First-principles data

Within MEAM (force field), platinum is found to have an energy relative to the hcp structure of -22.32 meV/atom. Within PET-MAD-S 1.6 (machine-learned potential), fcc elemental cadmium is found to have an energy relative to the hcp structure of 4.99 meV/atom. body-centered cubic elemental magnesium was studied in EAM (force field), where its energy relative to the hcp structure equals 17.62 meV/atom. Within PBE, metallic silver (remark: doubtful: it includes the strain energy of another functional's geometry) is found to have an energy relative to the hcp structure of -0.91 meV/atom. Within TPSS, omega-phase titanium (remark: doubtful: it includes the strain energy of another functional's geometry) is found to have an energy relative to the hcp structure of -9.37 meV/atom. Within PET-MAD-S 1.6 (machine-learned potential), aluminium in No. 229 is found to have an energy relative to the hcp structure of 64.24 meV/atom. Within TPSS, fcc elemental iron in No. 225 (remark: not the ground state; doubtful: it includes the strain energy of another functional's geometry) is found to have an energy relative to the hcp structure of -51.61 meV/atom. Within SevenNet-l3i5 (machine-learned potential), palladium in No. 139 is found to have an energy relative to the hcp structure of 44.20 meV/atom. Within CHGNet 0.3.0 (machine-learned potential), elemental thallium in No. 225 is found to have an energy relative to the hcp structure of 0.23 meV/atom. hcp cobalt metal in No. 194 (started as P-3m1) was studied in SevenNet-l3i5 (machine-learned potential), where its energy relative to the hcp structure equals 0.00 meV/atom. Within PET-MAD-S 1.6 (machine-learned potential), copper in No. 227 is found to have an energy relative to the hcp structure of 156.9 meV/atom.